formula	system	method	remark	result
amorphous oxide with a metal composition of In:Ga:Zn = 1:1:4	O atom (neighbours Zn at 1.89 Å (which has 4 O), Zn at 1.94 Å (4 O), Zn at 1.95 Å (4 O)), quenched structure 6, no defects, broadening of 1 eV, energy axis shifted so the ZnO peak matches experiment	r2SCAN with half a core hole	such values missed their lab check; a learned potential made the glass	X-ray absorption onset E_onset at the O K edge (0.25 Mb criterion) 531.66 eV; O K-edge XAS centroid (528–548 eV) 538.80 eV; O K-edge XAS peak position (1st of 4 peaks) 534.3 eV; O K-edge NEXAFS peak energy (2nd peak out of 4) 536.0 eV; hν at O K-edge XAS peak 3 of 4 540.8 eV; position of the 4th of 4 absorption peaks at the O K edge 546.5 eV
amorphous oxide of Ga and Zn in the atomic ratio 2:1	O atom (neighbours Ga at 1.81 Å (which has 4 O), Ga at 1.85 Å (4 O), Zn at 2.00 Å (4 O)), quenched structure 7, no defects, broadening of 1 eV, energy axis shifted so the ZnO peak matches experiment	r2SCAN with half a core hole	such values missed their lab check; a learned potential made the glass	X-ray absorption onset E_onset at the O K edge (0.25 Mb criterion) 532.72 eV; O K-edge XAS centroid (528–548 eV) 539.23 eV; O K-edge XAS peak position (1st of 3 peaks) 535.4 eV; O K-edge NEXAFS peak energy (2nd peak out of 3) 539.8 eV; hν at O K-edge XAS peak 3 of 3 545.5 eV